## orthorhombic calcium zirconium trioxide in Cmcm, conduction-band electrons
HSE06 + spin-orbit coupling results
largest ratio of power factor to scattering time at room temperature: 4.6 ×10¹⁰ W/(m K² s)
largest ratio of power factor to scattering time at 600 K: 17 ×10¹⁰ W/(m K² s)
largest ratio of power factor to scattering time at 900 K: 34 ×10¹⁰ W/(m K² s)

## orthorhombic strontium scandate in Cmcm, conduction-band electrons
r2SCAN + spin-orbit coupling results
largest ratio of power factor to scattering time at room temperature: 4.2 ×10¹⁰ W/(m K² s)
largest ratio of power factor to scattering time at 600 K: 11 ×10¹⁰ W/(m K² s)
largest ratio of power factor to scattering time at 900 K: 21 ×10¹⁰ W/(m K² s)

## tetragonal bismuth oxyselenide in I4/mmm, p-type conduction
r2SCAN + spin-orbit coupling results
remark: The undoped crystal's own electrons and holes change the coefficient by 10 μV/K or more up to 10¹⁸ per cm³ at 600 K and up to 10¹⁹ at 900 K, and the second set's often at heavier doping and lower temperature too. Those values, of which some even have their sign reversed, hang on the gap, and on giving electrons and holes the same relaxation time. r2SCAN usually makes a gap too narrow. HSE06 gives these bands a gap of 0.82 eV
(PF/τ)_max (300 K, abs(S) ≥ 100 μV/K): 25 ×10¹⁰ W/(m K² s)

## trigonal strontium cadmium arsenide (SrCd2As2) in P-3m1, p-type conduction
HSE06 + spin-orbit coupling results
largest ratio of power factor to scattering time at room temperature: 4.7 ×10¹⁰ W/(m K² s)
largest ratio of power factor to scattering time at 600 K: 18 ×10¹⁰ W/(m K² s)
largest ratio of power factor to scattering time at 900 K: 37 ×10¹⁰ W/(m K² s)

## monoclinic strontium tin selenide (SrSn3Se4) in Pm, p-type conduction
r2SCAN + spin-orbit coupling results
remark: The undoped crystal's own electrons and holes change the coefficient by 10 μV/K or more up to 10¹⁸ per cm³ at 900 K, and the second set's often at heavier doping and lower temperature too. Those values hang on the gap, and on giving electrons and holes the same relaxation time. r2SCAN usually makes a gap too narrow. HSE06 gives these bands a gap of 0.83 eV
(PF/τ)_max (300 K, abs(S) ≥ 100 μV/K): 3.6 ×10¹⁰ W/(m K² s)
(PF/τ)_max (600 K, abs(S) ≥ 100 μV/K): 7.8 ×10¹⁰ W/(m K² s)
(PF/τ)_max (900 K, abs(S) ≥ 100 μV/K): 26 ×10¹⁰ W/(m K² s)

## monoclinic SbScSe3 in P21/m, p-type conduction
HSE06 + spin-orbit coupling results
largest ratio of power factor to scattering time at room temperature: 3.5 ×10¹⁰ W/(m K² s)
largest ratio of power factor to scattering time at 600 K: 8.6 ×10¹⁰ W/(m K² s)
largest ratio of power factor to scattering time at 900 K: 14 ×10¹⁰ W/(m K² s)

## cubic barium aluminum tantalate in Fm-3m, conduction-band electrons
r2SCAN + spin-orbit coupling results
(PF/τ)_max (300 K, abs(S) ≥ 100 μV/K): 14 ×10¹⁰ W/(m K² s)

## orthorhombic GeHg2O4 in Fddd, conduction-band electrons
HSE06 + spin-orbit coupling results
largest ratio of power factor to scattering time at room temperature: 2.9 ×10¹⁰ W/(m K² s)
largest ratio of power factor to scattering time at 600 K: 8.0 ×10¹⁰ W/(m K² s)
largest ratio of power factor to scattering time at 900 K: 14 ×10¹⁰ W/(m K² s)

## C8H4O4Sn in C2, holes
r2SCAN + spin-orbit coupling results
remark: The holes are so heavy that they may hop rather than move in bands, which the calculation assumes
largest ratio of power factor to scattering time at room temperature: 7.7 ×10¹⁰ W/(m K² s)
largest ratio of power factor to scattering time at 600 K: 9.9 ×10¹⁰ W/(m K² s)
largest ratio of power factor to scattering time at 900 K: 9.7 ×10¹⁰ W/(m K² s)

## RbSr4(BO3)3 in Ama2, electrons
r2SCAN + spin-orbit coupling results
largest ratio of power factor to scattering time at room temperature: 2.9 ×10¹⁰ W/(m K² s)
largest ratio of power factor to scattering time at 600 K: 8.0 ×10¹⁰ W/(m K² s)
largest ratio of power factor to scattering time at 900 K: 14 ×10¹⁰ W/(m K² s)

## orthorhombic strontium bismuth arsenide (Sr3BiAs) in Pmmn, conduction-band electrons
HSE06 + spin-orbit coupling results
(PF/τ)_max (300 K, abs(S) ≥ 100 μV/K): 4.7 ×10¹⁰ W/(m K² s)

## rhombohedral silver tantalum tungsten oxide (AgTaWO6) in R3, conduction-band electrons
HSE06 + spin-orbit coupling results
largest ratio of power factor to scattering time at room temperature: 30 ×10¹⁰ W/(m K² s)
largest ratio of power factor to scattering time at 600 K: 68 ×10¹⁰ W/(m K² s)
largest ratio of power factor to scattering time at 900 K: 100 ×10¹⁰ W/(m K² s)

## orthorhombic OSnSrTe in Pnma, p-type conduction
r2SCAN + spin-orbit coupling results
largest ratio of power factor to scattering time at room temperature: 5.1 ×10¹⁰ W/(m K² s)
largest ratio of power factor to scattering time at 600 K: 14 ×10¹⁰ W/(m K² s)
largest ratio of power factor to scattering time at 900 K: 25 ×10¹⁰ W/(m K² s)

## tetragonal As4Cd2SiSn in I-4, conduction-band electrons
HSE06 + spin-orbit coupling results
largest ratio of power factor to scattering time at room temperature: 0.96 ×10¹⁰ W/(m K² s)
largest ratio of power factor to scattering time at 600 K: 2.6 ×10¹⁰ W/(m K² s)
largest ratio of power factor to scattering time at 900 K: 6.5 ×10¹⁰ W/(m K² s)

## rhombohedral Hg5SSe4 in R3m, conduction-band electrons
HSE06 + spin-orbit coupling results
largest ratio of power factor to scattering time at room temperature: 0.78 ×10¹⁰ W/(m K² s)
largest ratio of power factor to scattering time at 600 K: 2.0 ×10¹⁰ W/(m K² s)
largest ratio of power factor to scattering time at 900 K: 3.9 ×10¹⁰ W/(m K² s)

## hexagonal calcium copper arsenide (CaCuAs) in P63/mmc, conduction-band electrons
r2SCAN + spin-orbit coupling results
remark: The undoped crystal's own electrons and holes change the coefficient by 10 μV/K or more up to 10¹⁹ per cm³ at 300 K, up to 10²⁰ at 600 K and up to 10²⁰ at 900 K, and the second set's often at heavier doping and lower temperature too. Those values, of which some even have their sign reversed, hang on the gap, and on giving electrons and holes the same relaxation time. r2SCAN usually makes a gap too narrow. HSE06 gives these bands a gap of 0.48 eV
largest ratio of power factor to scattering time at room temperature: 26 ×10¹⁰ W/(m K² s)
largest ratio of power factor to scattering time at 600 K: 81 ×10¹⁰ W/(m K² s)
largest ratio of power factor to scattering time at 900 K: 120 ×10¹⁰ W/(m K² s)